optB88-vdW gives Sc3TaN4 (space group Cmmm) an average volume per atom of 11 Å³/atom.